[r2SCAN+SOC] Pb3Ti2O7 [I4/mmm]: electrical conductivity per relaxation time σ/τ of the undoped material at 900 K = 0.00019 ×10¹⁸ per Ω m s
[DFT (r2SCAN)] Zr3O3N2 [Cmcm]: single-axis r.m.s. amplitude of vibration of N at 0 K = 5.0 pm, single-axis r.m.s. amplitude of vibration of N at 300 K = 6.5 pm, single-axis r.m.s. amplitude of vibration of O at 0 K = 5.8 pm, single-axis r.m.s. amplitude of vibration of O at 300 K = 8.4 pm, single-axis r.m.s. amplitude of vibration of Zr at 0 K = 3.2 pm, single-axis r.m.s. amplitude of vibration of Zr at 300 K = 5.7 pm